Computed values

ZnO (wurtzite), Li content 25% and B content 25% of cation sites, unstressed single-domain crystal, disorder represented by a single Zn₂₄Li₁₂B₁₂O₄₈ quasirandom cell
functional: r2SCAN+rVV10
remark: not checked against measurements
e33: 1.02 C m⁻²
e31: -0.77 C m⁻²
e15: -0.39 C m⁻²
e31,f: -1.31 C m⁻²

Ga/F co-doped Hf₀.₅Zr₀.₅O₂ (antipolar o-phase, Pbca, 3.12% Ga on cation sites, 1.56% F on anion sites), zero stress, one Zr₁₆Hf₁₅GaO₆₃F special quasirandom structure (SQS)
functional: LDA
remark: not checked against measurements
energy difference from the polar Pca2_1 phase, E − E(Pca2_1): -12.3 meV per formula unit

reaction Hdmpd* → dmpd* + H* on Ru(10-11), Hdmpd: 2,4-dimethyl-1,3-pentadiene, dmpd: 2,4-dimethylpentadienyl
functional: rev-vdW-DF2
remark: this method missed its lab check
transition-state energy relative to the adsorbed reactant: 0.38 eV
transition-state energy referenced to the vapor-phase reactant: -2.38 eV

electron-induced fragmentation of a free Si(NCO) molecule into a singly charged silicon cation, neutral NCO and 2 outgoing electrons
functional: ωB97M-V//ωB97X-D3(BJ)
remark: not checked against measurements
minimum energy thermochemically required for the reaction at 0 K: 12.61 eV

attack of NH₃(aq) that breaks the Si–N bond of Si(NH₂)₂(OH)-NHSiH₃ (a cluster representing silicon nitride), 3 additional explicit H₂O, etchant at 1 mol L⁻¹, associative reaction path
functional: ωB97M-V/C-PCM//B3LYP-D4
remark: this method missed its lab check
Gibbs free energy of the reactant complex relative to the separated reactants at 25 °C: 25.2 kJ mol⁻¹
ΔG_TS1 relative to the sum of the isolated reactants (Si–N bond making, T = 25 °C): 59.5 kJ mol⁻¹
Gibbs free energy at 25 °C of adduct intermediate Int1 referenced to the infinitely separated reactants: 59.8 kJ mol⁻¹
Gibbs energy ΔG of transition state 2 (transfer of hydrogen) relative to the infinitely separated reactants at 25 °C: 100.4 kJ mol⁻¹
relative free energy at 25 °C of the adduct formed as the second intermediate, with the sum of the isolated reactants set to zero: 101.5 kJ mol⁻¹
G(INT3, adduct) − G(separated reactants) at 25 °C: 88.9 kJ mol⁻¹

gaseous Mg(CF3)Cl, name: chloro(trifluoromethyl)magnesium
functional: ωB97X-D3(BJ)
ZPVE: 0.386 eV
harmonic wavenumber of the lowest-frequency vibration: 63 1/cm
maximum harmonic wavenumber ν̃_max: 1172 1/cm

bare Ir(111) slab, intact adsorbed acetic acid, coverage = 0.98/nm2
functional: r2SCAN on r2SCAN+rVV10 geometries
work function with the adsorbate present: 4.42 eV

amorphous In-Ga-Zn oxide (In:Ga:Zn = 5:1:6), O atom (bonded to 1 In and 3 Zn; 3.63 Å from the defect) at an O vacancy (charge +2; the missing O was bonded to 2 In and 2 Zn; nearest metals In at 2.5 Å, Zn at 2.6 Å, Zn at 2.6 Å, Zn at 2.6 Å and In at 2.7 Å)
functional: r²SCAN
remark: such values missed their lab check; a learned potential made the glass
¹⁷O quadrupolar coupling constant C_Q: -2.96 MHz
quadrupolar asymmetry parameter ηQ: 0.87

gas-phase dissociation InMe2Et → InMe2 + C2H5
functional: PBE0-D3(BJ)//ωB97X-D3(BJ)
remark: not checked against measurements
BDE at 0 K: 2.34 eV

bond cleavage in Ta(NH₃)Br* yielding Ta(NH₃)* + Br* on ε-TaN(101̄1) terminated by N atoms
functional: r2SCAN+rVV10//rev-vdW-DF2
remark: this method puts whole depositions too far uphill
reaction energy E_rxn, non-interacting separate adsorbates: 0.09 eV

amorphous SiO₂ surface bearing 4.1 OH groups per nm², reaction Mo(CO)6 → Mo(CO)5* + CO at a full inhibitor layer of butanoic acid (bound by nPrCOOH + OH* → C4H7O2* + H2O; 3.4 per nm²), 1.45 nm² of surface per supercell
functional: r2SCAN+rVV10
remark: one patch of a glass that a learned potential made; the slab has a lower form
transition-state Mo–O distance (reacting atoms): 3.21 Å
transition-state Mo–C distance (reacting atoms): 3.63 Å

the gas-phase reaction SnI4 + H2S → SnI3(SH) + HI
functional: PBE0-D3(BJ)
remark: not checked against measurements
enthalpy of reaction at 298 K: 46.7 kJ mol⁻¹
entropy change of the reaction at 298 K and 1 bar: 23 J/(mol K)